Computed values

At the GGA-PBEsol level, LaPb2Ru3 (#191) (external pressure of 6 GPa) shows a change in volume of -3.950 %.
According to PET-OMat-S (machine-learned potential), AlGa2In3P6 (#157) (+1% biaxial strain parallel to (0001)) has an energy relative to the unstrained cell of 2.150 meV/atom and a mean in-plane stress, positive in tension of 1.444 GPa.
According to GGA-PBE, Cd5SSe6Zn2 (#160) has a hole mass (harmonic mean over directions) of 0.259 m_e.
At the GGA-PBEsol level, SeSnTe4Zn4 (#160) shows a volume of 25.1 Å³ per atom.
At the GGA-PBE level, a sheet of MoTe4W (uniaxial ε = +1% along the shortest lattice translation) shows a density of states at the Fermi level of 0.169 states/eV per atom.
According to GGA-PBE, NiPtRu2 (#10) has a shortest distance from Ni to its first shell of neighbours of 2.666 Å and a longest distance from Ni to its first shell of neighbours of 2.692 Å.
At the LDA level, Cd2MgTe3 (#71) (remark: doubtful) shows a density of states within about 0.2 eV of the Fermi level of 0.321 states/eV per atom.
According to LDA, MgSnO2 (P4mm) has a volume of 16.6 Å³ per atom.
According to PBE+D3(BJ), Ga2SeTe (#156) (-0.8% [11-20] uniaxial strain) has a lattice constant c of 32.47 Å, a density of 5.306 g/cm³, a mean distance to the nearest neighbour of 2.514 Å, a shortest distance from Ga to its first shell of neighbours of 2.438 Å, a longest distance from Ga to its first shell of neighbours of 2.642 Å and a mean transverse strain of 0.186 %.
According to GGA-PBEsol, Ti3ZrO8 (Pmm2) (remark: doubtful) has a mean electron mass of 1.37 electron masses.
According to GGA-PBEsol, GeInNi2 (#225) has a density of states within about 0.2 eV of the Fermi level of 0.393 states/eV per atom and a mean Fermi velocity of 6.102 10⁵ m/s.
According to SevenNet-l3i5+D3(BJ) (machine-learned potential), SnGeSi2O8 (Pm) has a bulk modulus of 244 GPa.
At the MACE-MPA-0 (machine-learned potential) level, C2SiTa (#186) shows a lowest optical phonon at the zone centre (negative if imaginary) of 57.49 cm⁻¹.
According to r²SCAN, YScIn2N4 (Cm) (+1.5% shear strain between [001] and [010]) has an energy relative to the unstrained cell of 1.015 meV/atom and a shear stress of 1.676 GPa.
At the GGA-PBEsol level, sobolevskite (BiPd) (in the PdTe lattice) shows a resistivity times mean free path, ρλ (in the basal plane) of 9.204 10⁻¹⁶ Ω m² and a resistivity times mean free path, ρλ (along c) of 10.84 10⁻¹⁶ Ω m².
According to MACE-MPA-0 (machine-learned potential), Cd4HfO8Sn (#10) has a lowest optical phonon at the zone centre (negative if imaginary) of 61.17 cm⁻¹.